Simulation summary

Compound & Symmetry & Theory & Remark & Incompressibility [GPa] & expt. \\
\hline
tetragonal Ni$_3$Pt$_4$Cu & P4/mmm, No. 123 & r2SCAN & doubtful & 228 & - \\
rhombohedral Al$_8$As$_3$Sb$_5$ & R3m, No. 160 & MACE-MPA-0 (machine-learned potential) & - & 58 & - \\
tetragonal YTaGe & P4/nmm, No. 129 & HSE06 & - & 114 & - \\
HfTaS2Se2 & P-3m1 & rVV10 & - & 41 & - \\
tetragonal Ti$_2$Co$_2$Cu$_2$PbAl & P$\bar{4}$m2, No. 115 & SevenNet-l3i5 (machine-learned potential) & - & 133 & - \\
rhombohedral Nb$_3$WSe$_6$ & R3, No. 146 & PET-OMAD-S (machine-learned potential) & doubtful: it relaxed to a cell whose proportions differ from the given one's by over 8% & 114 & - \\
orthorhombic Cu$_2$HgGeTe$_4$ & Ama2, No. 40 & PET-MAD-S 1.6 (machine-learned potential) & - & 47 & - \\
monoclinic K$_2$TeBr$_4$I$_2$ & C2/m, No. 12 & PET-MAD-S 1.6+D3(BJ) (machine-learned potential) & - & 14 & - \\
monoclinic NiCl$_2$ (nickel dichloride) & P2$_1$/c, No. 14 & rVV10 & doubtful: it relaxed to a cell whose proportions differ from the given one's by over 8% & 27 & NiCl2 (R-3m): bulk modulus 25.3 GPa \\
tetragonal Ir$_8$Fe & I4/mmm, No. 139 & PET-OMat-S (machine-learned potential) & - & 258 & - \\
rhombohedral SrI$_2$ (strontium diiodide) & R$\bar{3}$m, No. 166 & r2SCAN+D3(BJ) & - & 11 & - \\
rhombohedral LuRhH$_6$ & R$\bar{3}$m, No. 166 & PET-OMat-S (machine-learned potential) & - & 75 & - \\
tetragonal Ti$_6$CoPd & I4/mmm, No. 139 & EAM (force field) & - & 127 & - \\
orthorhombic Ta$_3$Co$_4$Ge$_4$ & Immm, No. 71 & PBEsol & - & 222 & - \\
Ac2S2Te & P-3m1 & PET-OMat-S (machine-learned potential) & - & 49 & - \\
KScTe2 & R-3m & LDA & - & 38 & - \\